formula & case & method & remark & result \\
\hline
a 4-atom Cu cluster on bare IrO2(110) & lowest form found, unreacted with the surface & DFT (PBEsol) & the same calculation in r2SCAN+rVV10 missed its lab check; the thin slab distorts & formation energy per atom relative to the bulk metal 0.39 eV; binding energy per atom relative to free atoms (positive = bound) 3.68 eV; energy to split into supported clusters of 2 and 2 atoms 0.46 eV \\
4-atom palladium cluster adsorbed on the α-cristobalite SiO$_2$(101) surface bearing 2.4 trimethylsiloxy and 2.4 OH groups per nm² & lowest-lying isomer found, unreacted with the support & rev-vdW-DF2 & the same calculation in r2SCAN+rVV10 missed its lab check; may include a change of the surface itself; an atom lies within the surface & formation energy per atom relative to the bulk metal 1.91 eV; binding energy per atom relative to free atoms (positive = bound) 2.11 eV \\